Calculated properties

1. CrPd₉Ag₂ in P4/mmm, No. 123, alternating spin-up and spin-down (100) planes: r2SCAN V/N 15.3 Å^3/atom
2. VFeCoRh in Pmmm, No. 47: SevenNet-l3i5 (machine-learned potential) V/N 12.2 Å^3/atom
3. MgIrZn₂O₆ in R3, No. 146, at 15 GPa: PBEsol V/N 9.7 Å^3/atom
4. Zr₄NiGa in P4/mcc, No. 124, at 3 GPa: r2SCAN V/N 18.9 Å^3/atom